Simulation summary

Within HSE06-D3//r2SCAN+rVV10, Ru(EtCp)2 adsorbed on aminated monoclinic HfO2(001), with 3.8 bridging NH2 and 3.8 bridging OH per nm² (coverage 0.95 per nm², intact) (remark: not checked against measurements; the surface is metastable, as it has a lower form) is found to have a binding energy to the surface (negative if bound) of -1.15 eV.

A nearest-neighbor V_N–Si_B pair in h-BN (at the measured lattice, charge +1, spin 1/2, about C2 symmetry, nucleus: B with 2 N at 1.41 to 1.42 Å, with the most spin, mean of 2 alike) was studied in DD-PBE0 on HSE06 geometries, where its isotropic hyperfine parameter a for ¹¹B equals 183 MHz, its dipolar hyperfine coupling T of ¹¹B (A∥ = a_iso + 2T) equals 18.9 MHz and its ∫(ρ↑ − ρ↓) dV over the atom's Voronoi cell equals 0.303 electrons.

interstitial Si near the interface of HfO2/SiO2 on Si(001) (1.7 Å into the amorphous SiO2 from interface 2, the first interface of SiO2 with HfO2, bonded to 2 O at charge +2, bonded to 3 O + 1 Si at charge 0, Fermi level at the VBM of Si, against Si) was studied in HISS (remark: one site in one model; includes a wider rearrangement of the stack; the defect moves or rebonds away from this site; not checked against measurements), where its defect formation energy E_f for q = 0 equals 2.89 eV.

the reaction Al(CH3CH(CH2)CH3)(dmap)* → Al(dmap)* + CH3CH(CH2)CH3* on Al-terminated Ni2Al3(10-11) (dmap: 1-dimethylamino-2-propoxide) was studied in optB88-vdW//rev-vdW-DF2 (remark: the same calculation in rev-vdW-DF2 missed its lab check), where its Ea from the adsorbed reactant equals 1.11 eV.

rs-AlN with 25 cation% Mg and 25 cation% Hf (stress-free, one quasi-random Al24Mg12Hf12N48 cell) was studied in PBEsol (remark: not checked against measurements), where its lattice constant a equals 4.274 Å.

Within TASK, an As vacancy with added F near the interface of Al2O3 on In-terminated InAs(001) (2.0 Å into the InAs from interface 1, the upper cation-terminated (001) face of InAs against Al2O3) (remark: one site in one model; shallow levels aren't counted; includes a wider rearrangement of the stack; its depth differs with its charge) is found to have a q(EF = E_VBM), InAs of 2 e and a most stable defect charge when the Fermi energy is at the bottom of the InAs conduction band of 0.00 e.

One impact of a neutral 25 eV Ne atom on Si(100)-2×1 fully covered by Cl-Si-Si-Cl dimers (incident along the normal, aimed at a point 0.1 Å from the highest Si atom, on a line that passes 0.75 Å from Cl 1.9 Å above the top and 0.10 Å from Si at the top, slab at 0 K) was studied in r2SCAN molecular dynamics (remark: one trajectory, not a mean), where its max. Ne depth relative to the highest host atom (positive below, negative above) equals -2.14 Å, its minimum projectile–Cl distance along the trajectory equals 1.40 Å, its minimum projectile–Si distance along the trajectory equals 2.32 Å, its maximum recoil energy Er,max of Si slab atoms equals 1.36 eV and its maximum recoil energy Er,max of Cl slab atoms equals 11.98 eV.

A nearest-neighbor V_N–Hf_Al pair in w-AlN (net spin 1 μB at charge -1 and 0 μB at charge -2) was studied in r²SCAN (remark: such values missed their lab check), where its PL FWHM (0 K, hole capture, initial charge -2) equals 0.50 eV.

A nearest-neighbor Si_Al–Ga_Al pair in θ-Al2O3 (C2/m, #12) (charge 0, spin 1/2, on the Al site with 4 O at a mean 1.77 Å and the Al site with 4 O at a mean 1.77 Å, about C1 symmetry, nucleus: Ga with 4 O at 1.84 to 1.95 Å, part of the defect, 2.56 Å from the atom with the most spin) was studied in r2SCAN on HSE06 geometries (remark: this charge is never the stable one; the isotropic part lacks core polarization; in a test radical the isotropic part was over 25% off the all-electron value), where its isotropic hyperfine parameter a(⁶⁹Ga) equals 1729 MHz and its dipolar hyperfine coupling T(⁶⁹Ga) (A∥ = A_iso + 2T) equals 49.4 MHz.

CO adsorbed on Mo(321) precovered with 9.0 CO per nm² (1.11 nm² cell) was studied in r2SCAN+rVV10//rev-vdW-DF2 (remark: the same calculation in rev-vdW-DF2 missed its lab check on clean surfaces; the surface itself rearranges; the layer rearranges into a lower form than its reference; the search may have missed a lower arrangement of the layer), where its ΔE_ads (negative for stable adsorption) equals -1.29 eV and its adsorption energy relative to that on the clean surface (positive = destabilized) equals 1.13 eV.

The band of the Mo-N stretch of N bonded to two C and Mo (mixed with the skeletal bend at Mo bonded to four N; the higher in wavenumber of 2 such; one mode per cell) at the reacting site after the step N-H* + Mo(NtBu)2(NMe2)2 → N-Mo(NtBu)2(NMe2)* + HNMe2 on (0001) face of beta-Si3N4 carrying 6.0 NH2 sites and 6.0 NH sites per nm² (1.5 nm² cell) was studied in PBEsol (remark: the product may have lower forms), where its mean length of the bonds involved in the stretch equals 1.961 Å.

Within rev-vdW-DF2, the reaction Sc(MeCp)3* → Sc(cyclo[C(CH2)CHCHCHCH])(MeCp)2* + H* on Al/Sc-terminated Al3Sc(111) precovered with 2.0 (MeCp) per nm² (2.03 nm² cell) (remark: this method missed its lab check on clean surfaces' barriers; the surface itself rearranges) is found to have an Ea from the adsorbed reactant of 1.00 eV and a TS energy shift, covered minus clean surface, gas-referenced of 0.39 eV.

A nearest-neighbor Zn_Ga–In_Ga pair in beta-Ga2O3 (C2/m, #12) (charge -1, on the Ga site with 6 O at 1.94 to 2.07 Å, atom: Zn with 6 O at 1.99 to 2.24 Å, part of the defect) was studied in HSE06 ΔSCF on r2SCAN geometries (remark: such values missed their lab check, which had only other elements), where its Zn 2p core-level binding energy shift relative to substitutional Zn on the Ga site in charge state -1 equals 0.03 eV.

aqueous etching of the Ge-O bond in a Ge(GeH3)(OH)2-OGeH3 cluster modelling native germanium oxide by anionic OH⁻ (3 further explicit waters, etchant at 1 mol/L, associative path) was studied in PBE0-D3(BJ)/SMD//B3LYP-D4 (remark: this method missed its lab check; the change with temperature is unreliable), where its per-bond log10 TST rate (rate in s⁻¹) for 1 M etchant at T = 80 °C equals 5.6.

the reaction cyclo[CH(CH3)CH2CH2CH2CH2]* → cyclo[C(CH3)CH2CH2CH2CH2]* + H* on Al-terminated D023-ZrAl3(110) was studied in r2SCAN+rVV10//rev-vdW-DF2 (remark: the same calculation in rev-vdW-DF2 missed its lab check), where its Ea from the adsorbed reactant equals 1.44 eV and its transition-state energy referenced to the vapor-phase reactant equals 0.98 eV.

Within binary-encounter-Bethe (BEB) theory on Hartree-Fock orbitals with an ωB97M-V threshold, gaseous SnOBr (name: bromooxotin) (remark: this method missed its lab check) is found to have a peak total electron-impact ionisation cross-section of 8.93 Å².

Within BEEF-vdW on rescaled rev-vdW-DF2 geometries, atomic B on the Si-terminated NiSi2(111) surface (2.0 B atoms/nm², most stable site) (remark: the same calculation in rev-vdW-DF2 missed its lab check on pure metals) is found to have a B adsorbate formation energy relative to BH3(g) less 3/2 H2(g) (negative means exothermic) of 0.98 eV.

Within HSE06, Sr on In's site in In3AlAs4 (P-43m) (an ordered alloy) (remark: spin-orbit coupling matters here, and is left out; a lower state may be missing; a charge may not be stable; not checked against measurements) is found to have a (0/1+) thermodynamic transition level above the valence band edge of 0.18 eV, a (0/1+) thermodynamic transition level below the conduction band edge of 0.86 eV, a (1-/0) thermodynamic transition level above the valence band edge of 0.26 eV and a (1-/0) thermodynamic transition level below the conduction band edge of 0.78 eV.

Within rev-vdW-DF2, solid Cr(C16H22Si2) (C16H22Si2 has SMILES C[Si](C)(c1ccccc1)[Si](C)(C)c1ccccc1) (molecular crystal, space group Pnma, 4 formula units per primitive cell) (remark: this method missed its lab check on differences between like compounds; probably too high, as the crystal has no thermal expansion or disorder; a very soft mode may overstate the entropy and pressure) is found to have an entropy change from crystal to vapour at 298 K and a pressure of 1 bar of 227 J/(mol K).

Within r2SCAN+rVV10, the ligand transfer F* + AlCl(CH3)2 → Cl* + AlF(CH3)2, which hands Cl to a top La atom (originally bonded to 9 F; already with 2 Cl in place of as many F) on LaF3(0001) (1.33 nm² cell) is found to have a length of the newly formed Cl-La bond in the product of 3.09 Å.

Within r2SCAN+rVV10//rev-vdW-DF2, RhCl(CO)2* → Rh(CO)2* + Cl* on Rh(211) already carrying 10.3 × 10¹⁴ B adatoms/cm² (1.07 nm² cell) (remark: the same calculation in rev-vdW-DF2 missed its lab check on clean surfaces' barriers; it may split as it lands; the slab's lower magnetic state isn't used) is found to have an Ea from the adsorbed reactant of 0.27 eV.

Within RPBE on rescaled rev-vdW-DF2 geometries, outward diffusion of chlorine at the Al-terminated γ-TiAl(110) surface (indices of the four-atom cell, 1.5 Cl atoms/nm², from its most stable site 2.15 to 5 Å deep to that up to 2.15 Å deep) (remark: not checked against measurements; metastable, as a structure with a displaced host atom lies lower; the saddle leads to a state with a displaced host atom) is found to have an energy barrier for the entire pathway, neglecting zero-point vibrational energy of 1.45 eV.

diffusion of the pair of substitutional Ta and a vacancy on Si sites along the coincidence interface of tetragonal MoSi2(110) with Ti-terminated TiN(111) (matched at 4:9 surface cells, rotated by 0.1°, TiN strained by 0.9% and 0.6%) was studied in r²SCAN (remark: this method missed its lab check; an idealized interface; may be too low, as the bulk's cell is small), where its migration barrier in the easiest direction minus the bulk's, plus the segregation energy equals -0.50 eV.

Within harmonic transition-state theory on rev-vdW-DF2, the reaction Ru(C6H6)(chd)* → Ru(cyclo[CH2CHCHCHCHCH])(C6H6)* + H* on Al/Ru-terminated RuAl(110) (chd: 1,3-cyclohexadiene) (remark: this method missed its lab check on barriers; an adsorbate's ring lies on the surface, and has nearly left its metal; the barrier may be too low, as DFT didn't follow the whole path) is found to have a lg(k_rev/s⁻¹) at 300 °C, site-normalised, unit coverages of -8.7.